According to r²SCAN+rVV10, a cubic Nb$_{3}$Sn (110)/trigonal Te (10$\bar{1}$0) junction (remark: this method failed a lab check: work of separation) has a work of separation W$_{sep}$ of 3.61 J m⁻².